Calculated properties

Crystal & Space group & Method & Result \\
\hline
CaLa6Y & P4/mmm & DFT-r2SCAN & volume dependence of the magnetic moment, ∂ln m/∂ln V 1.30; bulk modulus B 23.9 GPa \\
MgGaSnS4 & Imma & DFT-r2SCAN & number of 3p electrons per sulfur atom in filled states 4.8; centroid of the occupied S 3p PDOS (E_F = 0) -3.84 eV \\